Calculated properties

- Mg31NiO32 (Pm-3m): r2SCAN+U (remark: without LO-TO splitting) highest zone-center phonon frequency 631 cm-1
- CaScAlSiO6 (P21/c): DFT-r2SCAN (remark: without LO-TO splitting) highest zone-center phonon frequency 1044 cm-1
- CsIn7S9 (Pmmn): r2SCAN+rVV10 (remark: without LO-TO splitting) highest zone-center phonon frequency 359 cm-1
- LaCuMnSe3 (P21/m): DFT-r2SCAN (remark: without LO-TO splitting) highest zone-center phonon frequency 190 cm-1